Ga1 Mg1 Ni1 Ru1 (F-43m, no. 216) by HISS -> average volume per atom 13.0 Å³/atom